AlBAs2 (R3m)
functional: PET-OMAD-S (machine-learned potential)
elastic stiffness coefficient c$_{44}$: 45.23 GPa
ν$_{VRH}$: 0.257
Vickers hardness (empirical model): 7.471 GPa
longitudinal wave velocity of the polycrystalline aggregate: 5.941 km/s
polycrystalline transverse sound velocity: 3.396 km/s
θ$_{D}$ from the mean sound velocity: 427.4 K

scandium yttrium gallium nitride (ScYGaN$_{3}$) (P3m1)
functional: PET-OMat-S+D3(BJ) (machine-learned potential)
elastic stiffness coefficient c$_{44}$: 74.00 GPa
ν$_{VRH}$: 0.320
longitudinal wave velocity of the polycrystalline aggregate: 6.982 km/s
polycrystalline transverse sound velocity: 3.592 km/s
θ$_{D}$ from the mean sound velocity: 527.9 K

smithsonite (ZnCO$_{3}$) (R$\bar{3}$c)
functional: DFT (PBEsol)
elastic stiffness coefficient c$_{44}$: 43.39 GPa
highest zone-center phonon frequency of the computed cell: 1404 cm⁻¹
ν$_{VRH}$: 0.315
longitudinal wave velocity of the polycrystalline aggregate: 6.782 km/s
polycrystalline transverse sound velocity: 3.522 km/s
θ$_{D}$ from the mean sound velocity: 557.0 K

B2 RuGa (Pm-3m)
functional: DFT (PBE)
elastic stiffness coefficient c$_{44}$: 109.1 GPa
ν$_{VRH}$: 0.303
longitudinal wave velocity of the polycrystalline aggregate: 5.633 km/s
polycrystalline transverse sound velocity: 2.997 km/s
θ$_{D}$ from the mean sound velocity: 414.9 K

tantalum niobium nitride (Ta$_{2}$NbN$_{3}$) (P$\bar{6}$)
functional: DFT (PBEsol)
elastic stiffness coefficient c$_{44}$: 195.8 GPa
directionally averaged bare plasma frequency: 3.252 eV
ω$_{p}$ (basal plane): 3.246 eV
bare c-axis plasma frequency ω$_{p}$,c: 3.262 eV
bulk resistivity × MFP, directional mean: 33.19 10⁻¹⁶ Ω m²
in-plane ρλ product: 32.04 10⁻¹⁶ Ω m²

Ti-W-Mo-Al compound TiWMoAl (F$\bar{4}$3m)
functional: DFT (PBEsol)
elastic stiffness coefficient c$_{44}$: 99.82 GPa
ν$_{VRH}$: 0.398

HfSiC2 (P-4m2)
functional: PW91
elastic stiffness coefficient c$_{44}$: 27.18 GPa
ν$_{VRH}$: 0.378
longitudinal wave velocity of the polycrystalline aggregate: 5.594 km/s
polycrystalline transverse sound velocity: 2.481 km/s
θ$_{D}$ from the mean sound velocity: 352.2 K

defect chalcopyrite HgGa$_{2}$Te$_{4}$
functional: PET-OMAD-S (machine-learned potential)
elastic stiffness coefficient c$_{44}$: 25.44 GPa
ν$_{VRH}$: 0.251
longitudinal wave velocity of the polycrystalline aggregate: 2.833 km/s
polycrystalline transverse sound velocity: 1.633 km/s
θ$_{D}$ from the mean sound velocity: 171.3 K

sodium zinc arsenide (NaZnAs) (P4/nmm)
functional: DFT (PBEsol)
elastic stiffness coefficient c$_{44}$: 20.69 GPa
highest zone-center phonon frequency of the computed cell: 230.1 cm⁻¹
ν$_{VRH}$: 0.270
longitudinal wave velocity of the polycrystalline aggregate: 4.030 km/s
polycrystalline transverse sound velocity: 2.263 km/s
θ$_{D}$ from the mean sound velocity: 276.4 K

ordered Hg$_{0.5}$Zn$_{0.5}$S (P3m1)
functional: Stillinger-Weber (force field)
elastic stiffness coefficient c$_{44}$: 22.89 GPa
ν$_{VRH}$: 0.354
longitudinal wave velocity of the polycrystalline aggregate: 4.497 km/s
polycrystalline transverse sound velocity: 2.138 km/s
θ$_{D}$ from the mean sound velocity: 254.4 K

CaCN$_{2}$ (R$\bar{3}$m), at 4 GPa
functional: DFT (PBEsol)
elastic stiffness coefficient c$_{44}$: -1.59 GPa

Al$_{4}$PN$_{3}$ (R3m)
functional: PET-OMat-S (machine-learned potential)
elastic stiffness coefficient c$_{44}$: 69.14 GPa
ν$_{VRH}$: 0.264
Vickers hardness (empirical model): 11.89 GPa
longitudinal wave velocity of the polycrystalline aggregate: 9.080 km/s
polycrystalline transverse sound velocity: 5.143 km/s
θ$_{D}$ from the mean sound velocity: 731.4 K